Calculated properties

orthorhombic EuOs2B2 (No. 70) by DFT (r2SCAN) -> formation enthalpy -0.37 eV atom⁻¹
tetragonal Np3Zr3Ru4Bi2 (No. 123) by DFT (PBE) -> formation enthalpy -0.28 eV atom⁻¹